Computed values

A S-for-Sb substitution in SbAsTe₃ (C2/m, #12) (site fraction 1/6) was studied in HSE06+D3(BJ), where its calculated gap between filled and empty levels equals 0.000 eV.
Within TASK, a Bi-for-Te substitution in Mo₂SSe₂Te (P3m1, #156) (site fraction 1/4) (remark: doubtful: the moment doesn't fit the electron count, so bands are partly filled on this k-mesh) is found to have a calculated gap between filled and empty levels of 0.000 eV.
Within DFT-HSE06, a Rh-for-Ti substitution in baddeleyite-type titania (P2₁/c, #14) (site fraction 1/8) is found to have a calculated gap between filled and empty levels of 1.619 eV, a net spin moment of the cell of 1 μB and a largest spin moment on one atom of 0.652 μB.
Cu₂AgSbS₄ (I-42m, #121) was studied in SG4 (remark: doubtful: the k-points may have missed a band edge, or a crossing of bands), where its calculated gap between filled and empty levels equals 0.065 eV.
A neutral S vacancy (next to 2 Mn and 1 Pt) in Mn3PtS8 (R-3m) (24-atom cell) was studied in DFT-HSE06, where its calculated gap between filled and empty levels equals 0.000 eV, its net spin moment of the cell equals 18 μB and its largest spin moment on one atom equals 3.778 μB.
Neutral F in an interstitial position in TiHfSr₂O₆ (C2/m, #12) (supercell of 30 atoms) was studied in vdW-DF-cx, where its calculated gap between filled and empty levels equals 0.957 eV.
A Lu-for-Mo substitution in hexagonal molybdenum ditelluride (site fraction 1/8) was studied in rVV10, where its calculated gap between filled and empty levels equals 0.000 eV.
A neutral Mo vacancy (site 1 of 4) in Mo₄S₂SeTe₅ (P3m1, #156) (supercell of 36 atoms) was studied in DFT (LDA), where its calculated gap between filled and empty levels equals 0.000 eV.
An As-for-Te substitution (site 2 of 2) in SnPb₄Se₂Te₃ (C2/m, #12) (site fraction 1/9) was studied in DFT-HSE06, where its calculated gap between filled and empty levels equals 0.000 eV.
Within SOGGA, a neutral In vacancy (site 2 of 7) in GaIn₇As₆Sb₂ (Pm, #6) (supercell of 32 atoms) is found to have a calculated gap between filled and empty levels of 0.000 eV.
A Ge-for-Sb substitution (site 1 of 6) in Ga₄In₃AsSb₆ (Cm, #8) (site fraction 1/18) was studied in DFT-r2SCAN, where its calculated gap between filled and empty levels equals 0.000 eV.
A Ge-for-Cu substitution in copper metasilicate (CuSiO₃) (Pmma, #51) (site fraction 1/6) was studied in DD-r²SCANH (remark: not the ground state), where its calculated gap between filled and empty levels equals 4.704 eV, its net spin moment of the cell equals 5 μB and its largest spin moment on one atom equals 0.792 μB.
A N-for-O substitution in ordered Ga₀.₅Al₀.₅O (R-3m, #166) (site fraction 1/14) was studied in DFT-HSE06, where its calculated gap between filled and empty levels equals 0.000 eV.
Within DFT-HSE06, a C-for-Si substitution (site 5 of 7) in ordered Sn₀.₂₅Ge₀.₃₁₂₅Si₀.₄₃₇₅ (P3m1, #156) (site fraction 1/21) is found to have a calculated gap between filled and empty levels of 0.074 eV.
Within optB88-vdW, a Ge-for-Sb substitution (next to 1 Al, 1 Ga and 2 In) in AlGaInSb₃ (Cm, #8) (site fraction 1/18) is found to have a calculated gap between filled and empty levels of 0.000 eV and a calculated widest gap near the Fermi level of 0.202 eV.
Within DFT-PBEsol, Ga substituting for Hg (next to 2 Se and 2 Te) in Cd2Hg4Se3Te3 (Cm) (1 in 12) is found to have a calculated gap between filled and empty levels of 0.000 eV.